Simulation summary

Formula; Symmetry; Case; Functional; Result
RaCd2P2; P-3m1; (11-20) surface, 8.8 Å film; r2SCAN+SOC; calculated direct gap Eg,dir 0.941 eV
Pd2GeO6; C2/m; 2D form, N = 3 layers; HSE06+D3(BJ); "calculated direct gap Eg,dir 3.274 eV; hole effective mass (harmonic mean over directions) 2.236 m_e"
KAgSe(100); P4/nmm; 8.9 Å thick layer; HSE06; calculated direct gap Eg,dir 1.485 eV
TlAuI6(010); C2/m; 11.2 Å thick layer; HSE06; calculated direct gap Eg,dir 2.145 eV
HfSnO4(010); P2/c; 11.5 Å thick layer; HISS; calculated direct gap Eg,dir 5.466 eV
Rb2CuVS4(010); Fddd; 16.6 Å thick layer; HSE12s; calculated direct gap Eg,dir 2.007 eV
KLiMgO2(100); C2/m; 9.3 Å thick layer; HSE06; calculated direct gap Eg,dir 4.095 eV
ordered Ga0.8Al0.2P0.8Sb0.2(010); Cm; 7.9 Å thick layer; HSE06; calculated direct gap Eg,dir 2.000 eV
CaRu2O6(11-20); P-31m; 10.4 Å thick layer; r2SCAN+D3(BJ); calculated direct gap Eg,dir 0.302 eV
CdSnCl6(11-20); R-3; 9.4 Å thick layer; HSE12; calculated direct gap Eg,dir 2.925 eV
Cs3K2AuAs2; -; (11-20) film, about 9 Å thick (on the ordered crystal's own axes), with Cu for the outermost Au; HSE06; calculated direct gap Eg,dir 0.619 eV
RhTaO4(001); P2/c; 10.2 Å thick layer; HSE06; calculated direct gap Eg,dir 2.358 eV